Within SG4, Zn$_{2}$Cu$_{2}$Rh$_{2}$ZrHf (C222) (remark: doubtful: it includes the strain energy of another functional's geometry) is found to have an energy of mixing from HfRhCuZn and ZrRhCuZn in the I-4m2 structure of 0.241 meV/atom.